First-principles data

With r2SCAN+rVV10, we obtain for a Sr3Ca2As3(0001) slab (P63/mcm, #193) a surface energy of 0.71 J/m².